Calculated properties

Formula  Symmetry  Case  Functional  Remark  Lowest zone-center optical phonon frequency (negative if imaginary) [1/cm]
AlCoRhZr  F-43m  -  HSE06  not the ground state  176.6
NS2O  P-1  2 GPa  r2SCAN+D3(BJ)  -  39.72
NaScCdCl6  P3  -  BLYP  -  -41.98
Ga4N2PAs  I-42m  -  PET-OMat-S (machine-learned potential)  -  115.3